formula; symmetry; functional; result
NiAs-type PtBi; -; r2SCAN+rVV10; share of sunlight that a flat surface absorbs 29 %
SrCu2O2; I4_1/amd, #141; r2SCAN+rVV10; formation energy -1.55 eV per atom
Zn2Se4O9; C2, #5; r2SCAN+rVV10; volume 13.5 Å³ per atom
PtCd3; I4/mmm, #139; isotropic Eliashberg theory in PBEsol; superconducting temperature by isotropic Eliashberg theory 0.0 K
KTlSe2; I-42d; r2SCAN, averaged at 300 K; mean hole mass 0.70 mₑ
CaMg2Ge2; I4/mmm, #139; r2SCAN; "highest vibration at Γ, without the longitudinal shift 297 cm⁻¹; lowest optical vibration 90 cm⁻¹; frequency of Ca in step with its own copies 121 cm⁻¹"
Tl2CaO2; R-3m; r2SCAN+rVV10; formation energy -1.74 eV per atom
CdCN2; R-3m, #166; a calculation of effective masses (r2SCAN on HSE06's structure, without spin-orbit coupling); "mean hole mass 0.85 mₑ; density-of-states mass of the electrons 0.70 mₑ; electron mass in the lightest direction 0.67 mₑ; electron mass in the heaviest direction 0.76 mₑ; electrons' distance to the next band at their edge 4.06 eV; density-of-states mass of the holes 5.07 mₑ"
ScSn4; Cmcm; PBEsol; formation energy -0.30 eV per atom
Ag2PtBr6; P-3, #147; r2SCAN+rVV10; volume 25.3 Å³ per atom
NaNbTeS; P2_1/m, #11; r2SCAN; calculated band gap 0.00 eV
BaMo3Se3; P63/m; r2SCAN+rVV10; "spin polarisation of the current, negative for the minority spin 0.0 %; root-mean-square Fermi velocity 3.94 10⁵ m/s; lowest plasma frequency of any direction 0.72 eV; resistivity times mean free path 36.7 10⁻¹⁶ Ω m²; resistivity times mean free path, along the best axis 14.6 10⁻¹⁶ Ω m²; resistivity times mean free path, along the worst axis 150.2 10⁻¹⁶ Ω m²"